First-principles data

| Crystal | Symmetry | Method | Remark | Theoretical electronic band gap [eV] |
|---|---|---|---|---|
| K3NaTa4O12 | R3m | HSE06 hybrid DFT | - | 3.67 |
| Y3As2Se | Immm | r²SCAN+rVV10 | - | 0.00 |
| GeSi3 | R3m | r²SCAN+rVV10 | - | 0.68 |
| BiMgZnSc3S8 | R3m | HSE06 hybrid DFT | - | 1.60 |
| Cs2NaNiPd2RhTe6 | C2/m | r²SCAN+rVV10 | - | 0.67 |
| BePO2N | Cc | HSE06 hybrid DFT | - | 6.96 |
| BaSr6PbBe4Ti7O26 | Cm | r2SCAN meta-GGA | - | 2.39 |
| CaAl9Bi2Sb7Te | R3m | r2SCAN meta-GGA | - | 0.58 |
| ErWB4 | Pbam | HSE06 hybrid DFT | 4f levels left out | 0.00 |
| NaInSb4 | Pnma | HSE06 hybrid DFT | - | 0.74 |
| VCoB3 | Cmcm | r2SCAN meta-GGA | - | 0.00 |
| Sc2SeS2 | Immm | HSE06 hybrid DFT | - | 2.14 |